Calculated properties

SnPbSSe (space group R3m)
functional: LDA
remark: without LO-TO splitting
top zone-centre optical mode: 188 cm⁻¹

Pt$_{2}$Co$_{3}$Ni$_{3}$ (space group P4mm)
functional: PBEsol
net magnetization: 1.00 μ_B/atom

wurtzite InP
functional: AM05
remark: doubtful: it includes the strain energy of another functional's geometry
E − E$_{ZB}$: 5.28 meV atom⁻¹

Li$_{2}$GaAlGe$_{2}$ (space group R3m)
functional: PBEsol
compression modulus: 58 GPa

WMo$_{3}$S$_{8}$ (space group P-6m2)
functional: r2SCAN
remark: doubtful: it includes the strain energy of another functional's geometry
formation energy from the elements: -0.96 eV/atom

HfZrO4 (space group Pc), -0.8% biaxial strain in the (001) plane
functional: GLLB-SC
m$_{e}$*: 2.11 m0

Co$_{5}$AgCu$_{2}$ (space group Pm), under biaxial strain of -0.8% in the (100) plane
functional: PBE
volume per atom: 12.0 Å^3/atom

HgBe$_{3}$S$_{2}$Se$_{2}$ (space group Pmm2), under biaxial strain of +2% in the (010) plane
functional: HSE06@PBE
computed direct band gap: 2.413 eV